DFT results

## tetragonal rutile tin dioxide, Sn-site Os (OsSn), charge +1, spin 3/2, about D2h symmetry, nucleus: Sn with 6 O at 2.05 to 2.13 Å, 3.74 Å from the atom with the most spin, mean of 4 alike
r²SCAN on HSE06 geometries results
remark: the isotropic part lacks core polarization
a_iso(¹¹⁹Sn): -22.7 MHz
anisotropic ¹¹⁹Sn hyperfine coupling constant b (A∥ = a + 2b): -1.56 MHz